{"formula": "bilayer of boron phosphide on WSSe (Se-W-S from the bottom) in AbA Cb stacking", "case": "stacking written from the bottom layer up, anion sites capitalized, lattice mismatch fully accommodated by strain", "xc": "HSE06-D3(BJ) on r²SCAN+rVV10 geometries", "remark": "not checked against measurements; sensitive to the layer spacing, which this method didn't relax", "energy relative to AbA Ba stacking [meV per unit cell]": -35.38}